DFT-r2SCAN gives the recoil ejection of ZnF from the surface of initially bare wurtzite ZnO(10-10), then modified (O replaced by 2 F: 6.0 per nm²) (kick along the outward normal to the group ZnF as a whole with ligands that it shared with its neighbours, which has 1 Zn-O, 2 Zn-F and 1 F-Zn bonds to the surface and whose Zn lies 0.75 Å below the highest atom, 1.34 nm² cell at 0 K) a d(Zn–O) for the bond to the surface before the kick of 1.97 angstrom, a mean length of its Zn-F bonds to the surface before the kick of 1.92 angstrom, a d(F–Zn) for the bond to the surface before the kick of 1.90 angstrom, a d_Zn–F (intragroup, before kick) of 1.90 angstrom, a net charge of the group from Bader analysis before the impulse of 0.68 e and an initial Bader charge of the Zn recoil atom of 1.41 e.